First-principles data

## BaCaSr₂Te₄ (P2/m), biaxial ε∥ = +1%, (100) plane
PET-OMAD-S+D3(BJ) (machine-learned potential) results
volume: 35.0 Å³/atom

## CuGaO2 (C2/m)
PBEsol results
shear modulus (Hill average): 61.53 GPa
Young's modulus (Hill average): 164.4 GPa
Poisson's ratio (Hill average): 0.336
longitudinal speed of sound in a polycrystal: 6.300 km/s
transverse speed of sound in a polycrystal: 3.133 km/s
elastic Debye temperature: 471.4 K

## trimanganese silicide (Mn₃Si) (Pm3̄m), lattice fixed to that of Mn₃Ge
HSE06 results
magnetic moment: 3.20 μB/atom

## In3AlAs2Sb2 (P3m1)
PBEsol results
volume: 29.9 Å³/atom

## CoSi₂Zr₂ (C2/m)
PBEsol results
volume: 15.6 Å³/atom

## IrMnTe (F4̄3m)
MACE-MPA-0 (machine-learned potential) results
lowest optical phonon at the zone centre (negative if imaginary): 160.6 cm⁻¹

## Cd2MnI2Cl4 (C2/m)
r²SCAN+rVV10 results
volume: 28.8 Å³/atom

## Be₂P₂Sr (I4/mmm)
r²SCAN results
volume: 16.9 Å³/atom

## AlIn₄P₄Sb (Imm2), +1.5% axial strain in the [010] direction
HSE06 results
computed smallest direct gap: 0.991 eV
energy relative to the unstrained cell: 1.683 meV/atom
uniaxial stress, positive in tension: 1.367 GPa

## vanadium(IV) telluride (VTe₂) (P6₃mc)
rVV10 results
magnetic moment: 0.39 μB/atom

## Be₅STe₄ (R3m), biaxial ε∥ = -1%, (101̄0) plane
r²SCAN results
remark: without LO-TO splitting
highest zone-center phonon: 599 cm-1

## AlNO₂Zn₂ (Cmc2₁)
MS1 results
volume: 11.4 Å³/atom

## Na₂Se₄TaTl (I4̄2m)
PBEsol results
formation energy: -0.80 eV/atom

## HfO₅Y₂ (C2/c)
HSE06+BSE results
binding energy of the lowest direct exciton: 0.762 eV
energy of the lowest bright exciton: 5.702 eV
refractive index at 589 nm with excitons: 2.053

## AuTe₂Y (R3̄m)
r²SCAN results
electron effective mass: 0.28 m_e

## As₂Mg₂NaRb (P4mm)
r²SCAN+D4 results
static dielectric constant: 12.7